Simulation summary

MACE-MPA-0 (machine-learned potential) predicts that Ti$_{2}$FeIr$_{2}$PtAl$_{2}$ (P$\bar{4}$m2) has a modulus of rigidity (Hill average) of 85.06 GPa, a Hill-averaged Young's modulus of 225.8 GPa, a stiffness matrix element C11 of 334.7 GPa, a stiffness matrix element C12 of 150.2 GPa, a stiffness matrix element C13 of 187.1 GPa and a stiffness matrix element C33 of 249.3 GPa. PET-OMAD-S (machine-learned potential) gives Mg$_{5}$Se$_{2}$Te$_{3}$ (I$\bar{4}$m2) a modulus of rigidity (Hill average) of 11.74 GPa, a Hill-averaged Young's modulus of 31.98 GPa, a stiffness matrix element C11 of 59.09 GPa, a stiffness matrix element C12 of 24.94 GPa, a stiffness matrix element C13 of 34.25 GPa and a stiffness matrix element C33 of 43.51 GPa.